## Fe8Zn(100) surface in I4/mmm, d_slab = 8.4 Å
DFT (PBEsol) results
density of states N(E) averaged over approximately EF ± 0.2 eV: 1.004 states/eV per atom
DOS spin polarization near EF: -22.54 %
largest local spin magnetic moment μ_spin: 2.882 μB

## TiPd8 in I4/mmm
BLYP results
density of states N(E) averaged over approximately EF ± 0.2 eV: 0.944 states/eV per atom

## MgTaRh2(110) surface in P4/mmm, d_slab = 4.3 Å
PBEsol+SOC results
density of states N(E) averaged over approximately EF ± 0.2 eV: 0.775 states/eV per atom

## HfNi2As2(11-20) surface in P-3m1, d_slab = 3.9 Å
vdW-DF-C09 results
density of states N(E) averaged over approximately EF ± 0.2 eV: 0.757 states/eV per atom

## Ti3Ru3Ni2Al2 in Amm2
HSE06 hybrid DFT results
density of states N(E) averaged over approximately EF ± 0.2 eV: 0.374 states/eV per atom

## VCo4Ga3, (100) slab, slab thickness ca. 8 Å, Miller indices {110} referred to the underlying cubic lattice
MVS results
remark: doubtful
density of states N(E) averaged over approximately EF ± 0.2 eV: 0.786 states/eV per atom
DOS spin polarization near EF: -12.04 %
largest local spin magnetic moment μ_spin: 1.041 μB

## Y3PtAu2In3(10-10) surface in P-62m, d_slab = 13.3 Å
DFT (PBEsol) results
remark: doubtful
density of states N(E) averaged over approximately EF ± 0.2 eV: 0.752 states/eV per atom

## Sc3Pd7(100) surface in C2/m, d_slab = 21.1 Å
HSE06 hybrid DFT results
density of states N(E) averaged over approximately EF ± 0.2 eV: 0.280 states/eV per atom